Computed values

compound & system & functional & remark & lowest segregation energy, referenced to an interstitial site in bulk Mo (negative values favour segregation) [eV] \\
\hline
oxygen at the Σ11 (332)[1-10] symmetric tilt boundary of body-centered cubic Mo & 0.93 nm² per solute atom & RPBE & the same calculation in r2SCAN missed its lab check & -2.38 \\